Simulation summary

## diamond cubic Si (Fd-3m), vacancy of Si next to interstitial O, charge +1, spin 1/2, about C2v symmetry, nucleus: Si with 3 Si at 2.32 to 2.33 Å, with the most spin, mean of 2 alike
r2SCAN on HSE06 geometries results
remark: the isotropic part lacks core polarization
isotropic ²⁹Si hyperfine coupling a: -115 MHz
axial ²⁹Si hyperfine coupling b (A∥ = a + 2b): -38.4 MHz